Simulation summary

Task: estimate the WC result for the (100) surface of CaAu2GaGe (space group P4/nmm) (4.3 Å film) (remark: doubtful).
Answer: density of states within about 0.2 eV of the Fermi level 0.406 states/eV per atom

Task: estimate the mBEEF result for LaPdCuSn2 (space group P21/m).
Answer: density of states within about 0.2 eV of the Fermi level 0.442 states/eV per atom

Q: What does hybrid DFT (HSE06) give for CaMg₅Ag₂ (100) (space group Immm) (film 9.0 angstroms in thickness)?
A: The density of states within about 0.2 eV of the Fermi level is 0.532 states/eV per atom.

Q: What does DFT (PBEsol) give for Ti₂W (010) (space group P2₁/m) (film 6.7 angstroms in thickness)?
A: The density of states within about 0.2 eV of the Fermi level is 1.421 states/eV per atom.

Q: What does HSE12 give for Ag5Sn (space group Cmmm)?
A: The density of states within about 0.2 eV of the Fermi level is 0.219 states/eV per atom.

Task: estimate the DFT (r2SCAN) result for CuFe₂S₃ (010) (space group Pnma) (film 14.4 angstroms in thickness).
Answer: density of states within about 0.2 eV of the Fermi level 0.525 states/eV per atom

Task: estimate the DFT (PBEsol) result for LaAuZn₂Si (100) (space group Imm2) (film 12.7 angstroms in thickness).
Answer: density of states within about 0.2 eV of the Fermi level 0.490 states/eV per atom

Q: What does DFT (PBEsol) give for TaVB₄ (112̄0) (space group P6/mmm) (film 9.1 angstroms in thickness)?
A: The density of states within about 0.2 eV of the Fermi level is 0.381 states/eV per atom.

Q: What does MS1 give for the (100) surface of Y3Co (space group Pnma) (3.4 Å film)?
A: The density of states within about 0.2 eV of the Fermi level is 1.089 states/eV per atom.

Q: What does DFT (r2SCAN) give for ScNi₂Ge₂ (100) (space group I4/mmm) (film 5.8 angstroms in thickness)?
A: The density of states within about 0.2 eV of the Fermi level is 0.665 states/eV per atom.

Task: estimate the DFT (r2SCAN) result for Sc₅RhGa₄ (110) (space group P4/mmm) (film 9.3 angstroms in thickness).
Answer: density of states within about 0.2 eV of the Fermi level 0.694 states/eV per atom

Q: What does mBEEF give for NiCuAl₃ (112̄0) (space group R3m) (film 4.2 angstroms in thickness) (remark: doubtful)?
A: The density of states within about 0.2 eV of the Fermi level is 0.702 states/eV per atom.